Simulation summary

compound; symmetry; method; theoretical band gap [eV]
Ba₂MnCrP₄O₁₄; No. 1; HSE06 hybrid DFT; 4.23